compound & system & method & result \\
\hline
the intermediate in the aqueous oxidation of the Si-Si bond of SiH2(OH)-SiH(SiH3)2 (a cluster model of silicon) by HO2⁻ & 3 further explicit waters, etchant at 1 mol/L, multistep oxidation; at this point: adduct & B3LYP-D4/C-PCM & Si–Si distance to the leaving group 2.379 Å \\
second transition state in the aqueous cleavage of the Si-Si bond of SiF3-Si(SiH3)3 (a cluster model of silicon) by water & 3 further explicit waters, in pure water, associative path; at this point: Si-Si breaks & B3LYP-D4/C-PCM & Si–Si distance to the leaving group 3.131 Å; magnitude of the imaginary frequency ν‡ 79 cm-1 \\
third transition state in the aqueous cleavage of the Si-Si bond of Si(OSiH3)(SiH3)(OH)-SiH3 (a cluster model of silicon with oxygen) by HF2⁻ & 3 further explicit waters, etchant at 1 mol/L, associative path; at this point: H transfer & B3LYP-D4/C-PCM & Si–Si distance to the leaving group 4.151 Å; magnitude of the imaginary frequency ν‡ 192 cm-1 \\
first transition state in the aqueous cleavage of the Si-Si bond of SiH2-SiH2 in the ring SiH2(SiH2)5 (a cluster model of amorphous silicon) by OH⁻ & 3 further explicit waters, etchant at 1 mol/L, associative path; at this point: Si-O forms & B3LYP-D4/C-PCM & Si–Si distance to the leaving group 2.343 Å; magnitude of the imaginary frequency ν‡ 100 cm-1; r(Si–O, forming) 2.310 Å; entering group–reaction centre–leaving group angle 84 ° \\
the intermediate in the aqueous oxidation of the Si-Si bond of Si(SiH3)(OH)F-SiH3 (a cluster model of silicon) by peracetic acid & 3 further explicit waters, etchant at 1 mol/L, multistep oxidation; at this point: adduct & B3LYP-D4/C-PCM & Si–Si distance to the leaving group 2.364 Å \\
first transition state in the aqueous cleavage of the Si-Si bond of Si(OH)-Si across the dimer of a nine-atom cage cut from Si(100) and capped with H (a cluster model of silicon) by HF2⁻ & 3 further explicit waters, etchant at 1 mol/L, associative path; at this point: Si-F forms and 2 H transfers & B3LYP-D4/C-PCM & Si–Si distance to the leaving group 2.376 Å; magnitude of the imaginary frequency ν‡ 132 cm-1; r(Si–F, forming) 2.166 Å; entering group–reaction centre–leaving group angle 78 ° \\
second intermediate in the aqueous cleavage of the Si-Si bond of Si(OH)3-SiH3 (a cluster model of silicon) by OH⁻ & no further explicit waters, etchant at 1 mol/L, associative path; at this point: with the bond broken and a new group on the center & B3LYP-D4/C-PCM & Si–Si distance to the leaving group 4.123 Å \\
third transition state in the aqueous cleavage of the Si-Si bond of Si(OH)-Si under the dimer of a nine-atom cage cut from Si(100) and capped with H (a cluster model of silicon) by HF & 3 further explicit waters, etchant at 1 mol/L, associative path; at this point: 2 H transfers & B3LYP-D4/C-PCM & Si–Si distance to the leaving group 3.913 Å; magnitude of the imaginary frequency ν‡ 903 cm-1 \\